Computed values

crystal & case & method & remark & result \\
\hline
hydroxylated wurtzite ZnO(0001) surface with 5.6 OH per nm² in bridge sites & C atom (bonded to 2 O and C, and to O of the surface) of intact adsorbed acetic acid, adsorption density 0.92 nm⁻² & r²SCAN+rVV10 & the slab has an unscreened polarization field; at best metastable, as a reacted form is lower; a bond of the surface opens & shortest C–O bond length 1.32 Å; max. C-O bond distance 1.49 Å; bonded C–C distance 1.52 Å; length of the C-O bond to the substrate 1.45 Å; height above the topmost non-hydrogen atom of the adsorbate-free surface 1.1 Å \\
Al2O3(0001) (α phase, clean surface) & C atom (bonded to 2 O and C) of intact adsorbed acetic acid, adsorption density 0.73 nm⁻² & r²SCAN+rVV10 & at best metastable, as a reacted form is lower & shortest C–O bond length 1.24 Å; max. C-O bond distance 1.32 Å; bonded C–C distance 1.47 Å; height above the topmost non-hydrogen atom of the adsorbate-free surface 3.0 Å \\